Calculated properties

a freestanding ZrO₂ membrane with (111) faces and 10 cation layers, derived from the polar oIII polymorph (Pca2_1) (polar axis c, with 4 H2O taken up on each face and 1 × (H⁺ taken off on the positive face and H⁺ added on the negative face) per 46 Å² cell) was studied in r2SCAN+rVV10 (remark: not checked against measurements), where its spacing between cation layers 7 and 8 (counted from the polarization's positive face) equals 2.967 Å, its spacing between cation layers 8 and 9 (counted from the polarization's positive face) equals 2.964 Å and its spacing between cation layers 9 and 10 (counted from the polarization's positive face) equals 2.957 Å.
Within r2SCAN, an H atom (neighbours In at 1.87 Å (which has 5 O), In at 1.92 Å (5 O); nearest O at 2.31 and 2.58 Å) at an O vacancy holding one H (charge 0; as H on metal; the missing O was bonded to 4 In; nearest metals In at 1.9 Å, In at 2.0 Å, In at 2.4 Å, In at 3.8 Å and In at 3.8 Å) in a-In-Ga-O (cation ratio In:Ga = 3:1) (remark: not checked against measurements; a learned potential made the glass; it may ionize in a larger cell; this form is never the stable one in HSE06) is found to have an isotropic ¹H hyperfine coupling of 27 MHz, a principal ¹H hyperfine value (smallest in size) of 25.9 MHz, a principal ¹H hyperfine value (middle in size) of 26.3 MHz and a principal ¹H hyperfine value (largest in size) of 28.9 MHz.
CH₃OH* dissociation to CH₃O* + H* on Si-terminated IrSi(011) (cell axes ordered b < a < c) was studied in RPBE//rev-vdW-DF2 (remark: not checked against measurements), where its reaction energy (each species adsorbed separately) equals -0.78 eV.
Within vdW-DF2, HfI4 adsorbed on bare Ru(0001) (coverage 0.99 per nm², intact) (remark: the same calculation in r2SCAN+rVV10 missed its lab check; partly dissociated, with a bond stretched by over 18%) is found to have an adsorption energy (negative if bound) of -2.79 eV.
NaPd3H2 (space group Cmmm) (r2SCAN structure, axes c < a < b) was studied in HSE06 + Boltzmann transport with a constant relaxation time (remark: the same calculation in r2SCAN missed its lab check on Hall coefficients for a constant mean free path; the mean Hall coefficient's sign depends on the scattering that is assumed; so anisotropic that a polycrystal's value can lie far from the mean), where its ordinary weak-field Hall coefficient at 295 K (negative if electron-like) (field along a) equals -1.65 ×10⁻¹⁰ m³/C, its ordinary weak-field Hall coefficient at 295 K (negative if electron-like) (field along b) equals -1.39 ×10⁻¹⁰ m³/C, its ordinary weak-field Hall coefficient at 295 K (negative if electron-like) (field along c) equals -0.617 ×10⁻¹⁰ m³/C and its ordinary weak-field Hall coefficient at 295 K (negative if electron-like) (averaged over directions) equals -1.22 ×10⁻¹⁰ m³/C.
The cell's unreacted O-H bonds (4, held in place) around the step O-H* + SiH2I2 → O-SiH2I* + HI on a-SiO₂ (4.1 OH/nm²) (1.5 nm² cell) was studied in PBEsol Born charges (remark: not checked against measurements; one small patch, and a learned potential made the glass; rough, from few k-points), where its summed infrared intensity of their stretches (before the step, field normal to the surface) equals 34 km/mol.
Within PBEsol, t-phase Hf₀.₅Zr₀.₅O₂ (space group P42/nmc) with 6.25 cation% Ti (clamped to the polar phase's (111) plane at -2% biaxial strain, in its own lowest orientation, one quasi-random Hf15Zr15Ti2O64 cell) (remark: not checked against measurements; the tetragonal cell is distorted, and is tetragonal only on average) is found to have a shortest edge of the pseudocubic cell of 5.074 Å, a middle edge of the pseudocubic cell of 5.097 Å and a longest edge of the pseudocubic cell of 5.243 Å.
gaseous SnMe2(OH) (name: hydroxodimethyltin) was studied in binary-encounter-Bethe (BEB) theory on Hartree-Fock orbitals with an ωB97M-V threshold (remark: not checked against measurements), where its total electron-impact ionization cross section at 50 eV equals 11.1 Å², its total electron-impact ionization cross section at 70 eV equals 11.6 Å², its total electron-impact ionization cross section at 100 eV equals 11.2 Å², its total electron-impact ionization cross section at 200 eV equals 8.76 Å², its total electron-impact ionization cross section at 500 eV equals 5.09 Å² and its total electron-impact ionization cross section at 1000 eV equals 3.07 Å².
the gas-phase dissociative electron attachment e⁻ + MgCp(NHMe) → Mg(NHMe) + Cp⁻ was studied in B2GP-PLYP-D3(BJ)//ωB97X-D3(BJ) (remark: not checked against measurements), where its thermochemical threshold energy at 0 K equals 1.73 eV.
One H2O molecule in organosilicate glass (SiCOH) with one methyl group to three Si (modelled as Si30C10O55H30) (at one cell's lowest site, centred 2.73 Å from the nearest atom of the undisturbed glass, closest contact H to O 2.15 Å, at rest) was studied in r2SCAN+rVV10 (remark: the glass is a bond-switching model), where its harmonic wavenumber of the guest with the glass held still (highest mode) equals 3810 cm-1, its harmonic wavenumber of the guest with the glass held still (2nd highest mode) equals 3710 cm-1, its harmonic wavenumber of the guest with the glass held still (3rd highest mode) equals 1600 cm-1, its harmonic wavenumber of the guest with the glass held still (4th highest mode) equals 440 cm-1, its harmonic wavenumber of the guest with the glass held still (5th highest mode) equals 380 cm-1 and its harmonic wavenumber of the guest with the glass held still (6th highest mode) equals 280 cm-1.
the gas-phase dissociative ionization e⁻ + ZrCl2(OiPr) → ZrCl(OiPr) + Cl⁺ + 2 e⁻ was studied in ωB97M-V//ωB97X-D3(BJ) (remark: not checked against measurements; a ground state's spin is unsure), where its thermochemical threshold energy at 0 K equals 18.42 eV.
An In atom (bonded to 6 O; 2.73 Å from the defect) at interstitial H (charge +1; as a hydroxyl; nearest metals In at 2.6 Å, Zn at 2.6 Å, In at 2.7 Å, In at 2.9 Å and In at 3.0 Å) in a-In-Zn-O (cation ratio In:Zn = 1:1) was studied in r2SCAN (remark: such values missed their lab check, which had only other elements; a learned potential made the glass; includes a lasting rearrangement of the glass), where its quadrupole coupling C_Q of ¹¹⁵In equals -258 MHz and its field-gradient asymmetry η equals 0.85.
Within transition-state theory on r2SCAN+rVV10, the reaction MoCl4* + H2 → MoHCl3* + HCl on Si(100)-(2×1), with one H on each dimer atom, carrying the product of Si-H* + MoCl5 → Si-MoCl4* + HCl (1.18 nm² cell, gas at 10 Pa) (remark: not checked against measurements) is found to have a log10 of the net rate per site in s⁻¹, ignoring competing reactions (150 °C) of -7.0, a log10 of the net rate per site in s⁻¹, ignoring competing reactions (250 °C) of -5.2, a log10 of the net rate per site in s⁻¹, ignoring competing reactions (350 °C) of -4.0 and a log10 of the net rate per site in s⁻¹, ignoring competing reactions (450 °C) of -3.1.
the gas-phase dissociation AlMeCl⁺ → AlMe + Cl⁺ was studied in ωB97M-V//ωB97X-D3(BJ) (remark: not checked against measurements), where its dissociation energy at 0 K equals 9.67 eV.
Si-site As at the coincidence heterointerface of CoSi₂(111) (Si termination) with TaN(0001) (WC prototype, Ta termination) (one solute atom per 0.86 nm², matched at 7:12 surface cells, rotated by 10.9°, TaN strained by -2.2% and -2.2%) was studied in r2SCAN (remark: this method missed its lab check; an idealized interface, with no sites tried inside the TaN; the conductor would break within itself first), where its Rice-Wang change in the work of separation per solute atom (negative if embrittling) (solute on the CoSi2 fracture surface) equals -1.06 eV and its change in the work of separation per area (solute on the CoSi2 fracture surface) equals -0.20 J/m².
platinum segregated at the Cu(111)∥Ru(0001) coincidence interface (one solute atom per 0.72 nm², matched at 13:12 surface cells, rotated by 16.1°, Ru strained by -2.7% and -2.7%) was studied in r2SCAN (remark: not checked against measurements; an idealized interface, with no sites tried inside the Ru; the conductor would break within itself first), where its free-surface segregation energy from a substitutional site in bulk Cu (negative if bound) (solute on the Cu fracture surface) equals -0.17 eV.
An N atom (bonded to 2 C and Hf, and to Zn of the surface) of intact adsorbed HfCp(NMe2)3 on clean amorphous InGaZnO₄ (coverage 0.86 per nm²) was studied in r2SCAN on r2SCAN+rVV10 geometries (remark: one small patch, and a learned potential made the glass), where its Bader charge of N (ground state) equals -1.26 e, its Bader charge of N (with the core hole, counting its charge) equals -1.19 e and its adsorbate's gain of Bader electrons with the core hole (which overstates the charge transfer) equals 0.23.
Within B3LYP-D4/C-PCM with no outer waters, the monocation [InF(OH)(H₂O)₄]⁺ in water solution (octahedral, singlet) is found to have a bond length from In to F of 2.050 Å, a bond length from In to hydroxide of 2.058 Å, a shortest bond length from In to water of 2.259 Å and a longest bond length from In to water of 2.289 Å.
Within r2SCAN + transition-state theory with a kT/h prefactor, oxygen vacancy near the a-Al₂O₃/a-In₃GaZn₂O₈ interface (0.6 Å into the amorphous In3GaZn2O8 from interface 2, total charge +1, reaction: H in the O vacancy → the vacancy + H on a nearby anion) (remark: one path at one site in one model; the products have a lower arrangement; not checked against measurements) is found to have a log10 of the zero-point-corrected reverse rate per second (at 125 °C) of 8.7 and a log10 of the zero-point-corrected reverse rate per second (at 400 °C) of 10.7.
Within harmonic transition-state theory on optB88-vdW//rev-vdW-DF2, Al(CH₃CH(CH₂)CH₃)I2* → AlI₂* + CH₃CH(CH₂)CH₃* on the Al-terminated Al₃Ti(110) surface (remark: the same calculation in rev-vdW-DF2 missed its lab check on barriers) is found to have a log10 of the backward rate constant in s⁻¹ (300 °C, per site at unit coverages) of 10.3 and a log10 of the reaction probability per collision from the gas (300 °C) of 0.0.
Within scalar-relativistic Hartree-Fock, the Mg–Al pair (neutral atoms, isolated) (lowest electronic state found, relative to the separate atoms) (remark: not checked against measurements) is found to have an interaction energy (0.35 Å apart) of 1043.1 eV, an interaction energy (0.4 Å apart) of 755.6 eV, an interaction energy (0.45 Å apart) of 571.3 eV, an interaction energy (0.5 Å apart) of 449.9 eV, an interaction energy (0.6 Å apart) of 285.5 eV and an interaction energy (0.7 Å apart) of 167.2 eV.
Within HSE06, a P_N center in AlN (charge +1, spin 1/2, about C3v symmetry, nucleus: Al with 3 N at 1.85 to 1.88 Å and 1 P at 2.22 Å, 2.22 Å from the atom with the most spin, mean of 3 alike) (remark: the isotropic part lacks core polarization) is found to have an isotropic ²⁷Al hyperfine coupling a of -12.3 MHz and an axial ²⁷Al hyperfine coupling b (A∥ = a + 2b) of 1.56 MHz.
Within ωB97M-V//PBE0-D3(BJ), the gas-phase reaction TeH(nPr) → Te + C3H8 (remark: not checked against measurements; the products need a change of spin) is found to have an activation enthalpy at 298 K (one step) of 159.9 kJ/mol, a Gibbs energy of activation at 298 K and 1 bar (one step) of 160 kJ/mol, a Gibbs energy of activation at 500 K and 1 bar (one step) of 160 kJ/mol and a Gibbs energy of activation at 700 K and 1 bar (one step) of 161 kJ/mol.
CH₃CH(CH₃)NC(CH₃)NC(CH)CH₃* dissociation into CH₃CH(CH₃)NCCH₃* and CH₃C(CH)N* on the Al/Ni-terminated NiAl(110) surface was studied in rev-vdW-DF2, where its N-C distance in the transition state (breaking bond) equals 1.90 Å, its magnitude of the transition state's imaginary frequency (rigid slab) equals 416 cm-1, its net Bader charge on the adsorbate in the transition state equals -2.22 e and its zero-point correction to the forward barrier equals -0.10 eV.